According to r²SCAN, tetragonal AgCoNi (space group I4mm) has an average DOS within approximately ±0.2 eV of the Fermi level of 0.724 states/eV per atom, a mean Fermi speed of 3.232 10⁵ m/s, a spin polarization ratio near the Fermi energy of -61.90 % and a maximum local spin moment of 2.041 μB.
At the LDA level, orthorhombic Cu2GaNi2Zr (space group Imm2) (ε_biax = +1% in the (001) plane) shows an average DOS within approximately ±0.2 eV of the Fermi level of 0.714 states/eV per atom.
At the OFR2 level, SrMoF6 (space group C2/m) (+1.5% biaxial strain in the (100) plane) shows an average DOS within approximately ±0.2 eV of the Fermi level of 0.714 states/eV per atom, a spin polarization ratio near the Fermi energy of 100 % and a maximum local spin moment of 1.690 μB.
At the r²SCAN level, In3B2P2Sb3 (space group R3m) shows an average DOS within approximately ±0.2 eV of the Fermi level of 0.162 states/eV per atom.
At the r2SCAN+rVV10 level, trigonal Al3CuNiPt (space group P3m1) (ε_[1-100] = +1.2%, uniaxial) shows an average DOS within approximately ±0.2 eV of the Fermi level of 0.237 states/eV per atom and an applied uniaxial stress (σ > 0 for tension) of 1.545 GPa.
According to HSE06, orthorhombic Ga2SiSnSr3 (space group Imm2) (+2.25% shear deformation between [001] and [100]) has an average DOS within approximately ±0.2 eV of the Fermi level of 0.249 states/eV per atom, an E(ε) − E(0) of 1.399 meV per atom and a stress in shear of 0.682 GPa.
According to HSE06, cubic La3OZr (space group Pm-3m) has an average DOS within approximately ±0.2 eV of the Fermi level of 0.762 states/eV per atom.
At the PBEsol level, tetragonal IrRhTaZn (space group I-4m2) (ε_[001] = -0.75%, uniaxial) shows an average DOS within approximately ±0.2 eV of the Fermi level of 0.286 states/eV per atom, a mean Fermi speed of 7.127 10⁵ m/s, an E(ε) − E(0) of 0.339 meV per atom and an applied uniaxial stress (σ > 0 for tension) of -1.285 GPa.